First-principles data

In$_{7}$Cs$_{2}$Sb (P4mm) by r²SCAN+rVV10, with faces that a learned potential relaxed and DFT didn't → formation energy of a 5 nm nanoparticle from MLIP-relaxed slabs (no DFT relaxation) -0.149 eV/atom
Ca4Ag3Sn (Pm) by r2SCAN meta-GGA → V/N 28 Å³/atom
Ni$_{12}$K$_{2}$As$_{7}$ (10$\bar{1}$0) (P$\bar{6}$), ISPIN = 1 by r2SCAN meta-GGA → surface formation energy 0.5 J/m2
Ti$_{2}$Sr$_{5}$N$_{6}$ (P$\bar{1}$), neutral N vacancy by r2SCAN meta-GGA → net magnetic moment of the vacancy supercell relative to the pristine supercell 1 μ_B
CuNi$_{2}$Ti (121) (Pmmn), ISPIN = 1 by r2SCAN meta-GGA → surface formation energy 2.3 J/m2
HfZnN$_{2}$ (P3m1) by HSE06 hybrid DFT → calculated smallest valence-to-conduction band separation at the same k-point 3.73 eV
FeBiO (P2/c) by r²SCAN+rVV10 → calculated band gap 0.0 eV
Bi$_{2}$Ag$_{2}$La (Cmcm) by HSE06 hybrid DFT → calculated band gap 0.0 eV